DFT results

β-Al0.25In0.25Ga1.5O3/β-Al0.75In0.5Ga0.75O3 heterojunction, strained to β-Al0.75In0.5Ga0.75O3 (010) by a dielectric-dependent hybrid + spin-orbit coupling → conduction band offset ΔE_c (positive if lower in the first layer) 0.0319 eV, theoretical bandgap of the first layer 4.91 eV, theoretical bandgap of the second layer 4.95 eV
Ga0.5625In0.4375As/Al0.5625In0.4375P heterojunction, strained to In0.25Ga0.75As (001) by HSE06 + spin-orbit coupling → conduction band offset ΔE_c (positive if lower in the first layer) 0.470 eV, valence band offset ΔE_v (positive if lower in the second layer) 0.757 eV, theoretical bandgap of the first layer 0.747 eV, theoretical bandgap of the second layer 1.97 eV
In0.9375Ga0.0625As/AlAs0.5Sb0.5 on GaSb(001) by HSE06 + spin-orbit coupling → conduction band offset ΔE_c (positive if lower in the first layer) 1.08 eV, valence band offset ΔE_v (positive if lower in the second layer) 0.00250 eV, theoretical bandgap of the first layer 0.241 eV, theoretical bandgap of the second layer 1.32 eV
ZnO/Zn0.6875Mg0.3125O heterojunction, strained to ZnO (0001) by HSE06 + spin-orbit coupling → conduction band offset ΔE_c (positive if lower in the first layer) 0.395 eV, theoretical bandgap of the first layer 2.47 eV, theoretical bandgap of the second layer 3.15 eV
Si0.8125Ge0.1875/Si0.6875Ge0.3125 on Si(001) by HSE06 + spin-orbit coupling → conduction band offset ΔE_c (positive if lower in the first layer) 0.0450 eV, valence band offset ΔE_v (positive if lower in the second layer) -0.130 eV, theoretical bandgap of the first layer 0.980 eV, theoretical bandgap of the second layer 0.896 eV
Cd0.8125Zn0.1875Se/Cd0.5Mg0.5S0.5Se0.5 heterojunction, strained to Zn0.375Cd0.625Se (001) by HSE06 + spin-orbit coupling → conduction band offset ΔE_c (positive if lower in the first layer) 0.522 eV, valence band offset ΔE_v (positive if lower in the second layer) 0.625 eV, theoretical bandgap of the first layer 1.47 eV, theoretical bandgap of the second layer 2.62 eV
In0.5Al0.25Ga0.25As/GaSb0.9375As0.0625 heterojunction, strained to InP (001) by HSE06 + spin-orbit coupling → conduction band offset ΔE_c (positive if lower in the first layer) 0.601 eV, valence band offset ΔE_v (positive if lower in the second layer) -0.926 eV, theoretical bandgap of the first layer 1.01 eV, theoretical bandgap of the second layer 0.688 eV
In0.25Ga0.75As0.6875Sb0.3125/AlAs0.5625Sb0.4375 on InP(001) by HSE06 + spin-orbit coupling → conduction band offset ΔE_c (positive if lower in the first layer) 0.580 eV, valence band offset ΔE_v (positive if lower in the second layer) 0.423 eV, theoretical bandgap of the first layer 0.550 eV, theoretical bandgap of the second layer 1.55 eV
Ga0.1875Al0.8125N/GaN heterojunction, strained to AlN (0001) by HSE06 + spin-orbit coupling → conduction band offset ΔE_c (positive if lower in the first layer) -1.07 eV, theoretical bandgap of the first layer 5.18 eV, theoretical bandgap of the second layer 3.32 eV
InAs/Ga0.25Al0.75Sb heterojunction, strained to In0.75Al0.25As (001) by HSE06 + spin-orbit coupling → conduction band offset ΔE_c (positive if lower in the first layer) 1.20 eV, valence band offset ΔE_v (positive if lower in the second layer) -0.375 eV, theoretical bandgap of the first layer 0.316 eV, theoretical bandgap of the second layer 1.14 eV
β-Ga2O3/β-In0.5Al0.5GaO3 heterojunction, strained to β-Ga2O3 (001) by a dielectric-dependent hybrid + spin-orbit coupling → conduction band offset ΔE_c (positive if lower in the first layer) -0.0594 eV, theoretical bandgap of the first layer 5.04 eV, theoretical bandgap of the second layer 4.81 eV
GaP0.125As0.875/AlP heterojunction, strained to GaAs (001) by HSE06 + spin-orbit coupling → conduction band offset ΔE_c (positive if lower in the first layer) -0.399 eV, valence band offset ΔE_v (positive if lower in the second layer) 0.884 eV, theoretical bandgap of the first layer 1.40 eV, theoretical bandgap of the second layer 1.89 eV
BaSnO3/PbTiO3 heterojunction, strained to PrScO3 (001) by a dielectric-dependent hybrid + spin-orbit coupling (remark: this method failed a lab check: barrier for electrons) → conduction band offset ΔE_c (positive if lower in the first layer) 0.402 eV
In0.5Ga0.5As0.9375P0.0625/Ga0.5Al0.5As heterojunction, strained to GaAs (001) by HSE06 + spin-orbit coupling → conduction band offset ΔE_c (positive if lower in the first layer) 0.705 eV, valence band offset ΔE_v (positive if lower in the second layer) 0.418 eV, theoretical bandgap of the first layer 0.833 eV, theoretical bandgap of the second layer 1.96 eV
AlN/Ga0.375Al0.625N heterojunction, strained to GaN (0001) by HSE06 + spin-orbit coupling → conduction band offset ΔE_c (positive if lower in the first layer) -0.618 eV, theoretical bandgap of the first layer 5.08 eV, theoretical bandgap of the second layer 4.31 eV
GaP0.1875As0.8125/AlP heterojunction, strained to AlP (001) by HSE06 + spin-orbit coupling → conduction band offset ΔE_c (positive if lower in the first layer) -0.603 eV, valence band offset ΔE_v (positive if lower in the second layer) 1.20 eV, theoretical bandgap of the first layer 1.65 eV, theoretical bandgap of the second layer 2.25 eV
Cd0.6875Zn0.3125Se/Zn0.25Mg0.75Se0.5Te0.5 heterojunction, strained to InP (001) by HSE06 + spin-orbit coupling → conduction band offset ΔE_c (positive if lower in the first layer) 1.13 eV, valence band offset ΔE_v (positive if lower in the second layer) -0.240 eV, theoretical bandgap of the first layer 1.56 eV, theoretical bandgap of the second layer 2.44 eV
InP0.6875As0.3125/Si0.125Ge0.75Sn0.125 heterojunction, strained to In0.8125Ga0.1875P (110) by HSE06 + spin-orbit coupling (remark: this method failed a lab check: barrier for electrons) → conduction band offset ΔE_c (positive if lower in the first layer) 0.0542 eV
GaSb0.625P0.375/Ga0.8125In0.1875As heterojunction, strained to GaAs0.75Sb0.25 (001) by HSE06 + spin-orbit coupling → conduction band offset ΔE_c (positive if lower in the first layer) -0.640 eV, valence band offset ΔE_v (positive if lower in the second layer) 0.473 eV, theoretical bandgap of the first layer 1.08 eV, theoretical bandgap of the second layer 0.911 eV
MgTe0.9375S0.0625/Mg0.75Cd0.25Te heterojunction, strained to CdTe (001) by HSE06 + spin-orbit coupling → conduction band offset ΔE_c (positive if lower in the first layer) -0.220 eV, valence band offset ΔE_v (positive if lower in the second layer) -0.165 eV, theoretical bandgap of the first layer 2.81 eV, theoretical bandgap of the second layer 2.43 eV
Si0.5Ge0.4375Sn0.0625/Si heterojunction, strained to Si0.75Ge0.25 (001) by HSE06 + spin-orbit coupling → conduction band offset ΔE_c (positive if lower in the first layer) -0.288 eV, valence band offset ΔE_v (positive if lower in the second layer) 0.531 eV, theoretical bandgap of the first layer 0.719 eV, theoretical bandgap of the second layer 0.961 eV
In0.4375Ga0.5625As/Al0.0625Ga0.9375As on GaAs(001) by HSE06 + spin-orbit coupling → conduction band offset ΔE_c (positive if lower in the first layer) 0.391 eV, valence band offset ΔE_v (positive if lower in the second layer) 0.198 eV, theoretical bandgap of the first layer 0.784 eV, theoretical bandgap of the second layer 1.37 eV
In0.125Al0.6875Ga0.1875N/Ga0.1875Al0.8125N heterojunction, strained to GaN (0001) by HSE06 + spin-orbit coupling → conduction band offset ΔE_c (positive if lower in the first layer) 0.693 eV, theoretical bandgap of the second layer 4.67 eV
In0.3125Ga0.6875As0.75Sb0.25/In0.125Al0.625Ga0.25As0.625Sb0.375 heterojunction, strained to InP (001) by HSE06 + spin-orbit coupling → conduction band offset ΔE_c (positive if lower in the first layer) 0.782 eV, valence band offset ΔE_v (positive if lower in the second layer) 0.203 eV, theoretical bandgap of the first layer 0.495 eV, theoretical bandgap of the second layer 1.48 eV
GaAs0.625Sb0.375/In0.5Al0.5As0.875Sb0.125 on In0.375Al0.625As(001) by HSE06 + spin-orbit coupling → conduction band offset ΔE_c (positive if lower in the first layer) 0.0820 eV, valence band offset ΔE_v (positive if lower in the second layer) 0.376 eV, theoretical bandgap of the first layer 0.766 eV, theoretical bandgap of the second layer 1.22 eV
In0.5Ga0.5As/InAs0.125P0.875 on InP(001) by HSE06 + spin-orbit coupling → conduction band offset ΔE_c (positive if lower in the first layer) 0.231 eV, valence band offset ΔE_v (positive if lower in the second layer) 0.351 eV, theoretical bandgap of the first layer 0.652 eV, theoretical bandgap of the second layer 1.23 eV
In0.125Ga0.875As/In0.5625Al0.4375P on GaAs(001) by HSE06 + spin-orbit coupling → conduction band offset ΔE_c (positive if lower in the first layer) 0.372 eV, valence band offset ΔE_v (positive if lower in the second layer) 0.742 eV, theoretical bandgap of the first layer 1.09 eV, theoretical bandgap of the second layer 2.20 eV
Ga0.25In0.75As/In0.1875Al0.75Ga0.0625As0.625Sb0.375 heterojunction, strained to InP (001) by HSE06 + spin-orbit coupling → conduction band offset ΔE_c (positive if lower in the first layer) 1.11 eV, valence band offset ΔE_v (positive if lower in the second layer) 0.00527 eV, theoretical bandgap of the first layer 0.448 eV, theoretical bandgap of the second layer 1.57 eV
Ga0.3125In0.6875As/In0.1875Al0.8125As0.9375Sb0.0625 heterojunction, strained to In0.75Al0.25As (001) by HSE06 + spin-orbit coupling → conduction band offset ΔE_c (positive if lower in the first layer) 0.935 eV, valence band offset ΔE_v (positive if lower in the second layer) 0.172 eV, theoretical bandgap of the first layer 0.405 eV, theoretical bandgap of the second layer 1.51 eV
In0.8125Ga0.1875As0.6875P0.3125/In0.5625Al0.3125Ga0.125P heterojunction, strained to InP (001) by HSE06 + spin-orbit coupling → conduction band offset ΔE_c (positive if lower in the first layer) 0.701 eV, valence band offset ΔE_v (positive if lower in the second layer) 0.365 eV, theoretical bandgap of the first layer 0.728 eV, theoretical bandgap of the second layer 1.79 eV
Si/Sn0.0625Ge0.9375 heterojunction, strained to Si0.78125Ge0.21875 (001) by HSE06 + spin-orbit coupling → conduction band offset ΔE_c (positive if lower in the first layer) 0.491 eV, valence band offset ΔE_v (positive if lower in the second layer) -1.08 eV, theoretical bandgap of the first layer 0.979 eV, theoretical bandgap of the second layer 0.387 eV
In0.5625Al0.125Ga0.3125As/Al0.125In0.875P heterojunction, strained to InP (001) by HSE06 + spin-orbit coupling → conduction band offset ΔE_c (positive if lower in the first layer) 0.400 eV, valence band offset ΔE_v (positive if lower in the second layer) 0.402 eV, theoretical bandgap of the first layer 0.771 eV, theoretical bandgap of the second layer 1.57 eV